First-principles data

Compound & Space group & Case & Theory & Remark & Specific surface energy [J m-2] \\
\hline
As$_{15}$Te$_2$S$_{16}$Br$_{15}$ & #1 & (30$\bar{2}$) face & r2SCAN+rVV10 & - & 0.19 \\
Gd$_7$AlTaV$_7$O$_{32}$ & #42 & (110) face & r²SCAN & - & 1.77 \\
cesium sodium indium chloride Cs$_2$NaInCl$_6$ & #225 & (311) face & r2SCAN+rVV10 & - & 0.41 \\
vanadium beryllium silicide V$_3$Be$_2$Si & #63 & (113) face & r²SCAN & - & 2.74 \\
Sr2Ga2O5 & P21/c & (100) surface & r²SCAN & perhaps lowered by a distortion & 0.81 \\
SrLaAlTiO$_6$ & #216 & (210) face & r²SCAN & - & 1.70 \\
Cr3Si-type Mo$_3$Os & - & (221) face & r²SCAN & - & 3.29 \\
magnesium zinc oxide MgZn$_4$O$_5$ & #33 & (010) face & r²SCAN & - & 1.19 \\
Sn(PO$_4$)(OH)·H$_2$O & #2 & (100) face & r²SCAN & - & 0.44 \\
titanium copper gold silicide Ti$_2$CuAuSi$_2$ & #31 & (112) face & r²SCAN & - & 1.65 \\
Cs2PtTe2 & Immm & (010) surface & r2SCAN+rVV10 & - & 0.43 \\
Be3TeSe2 & P3m1 & (01-14) surface & r2SCAN+rVV10 & - & 0.61 \\
strontium titanium oxide Sr$_4$Ti$_4$O$_{11}$ & #38 & (122) face & r²SCAN & - & 1.23 \\
Sc-Ti-W compound ScTiW$_2$ & #225 & (111) face & r²SCAN & perhaps lowered by a distortion & 1.58 \\
cesium zinc silicide Cs$_2$ZnSi$_4$ & #70 & (011) face & r²SCAN & perhaps lowered by a distortion & 0.14 \\
lanthanum iridium oxide LaIrO$_3$ & #62 & (111) face & r²SCAN & may be polar & 1.58 \\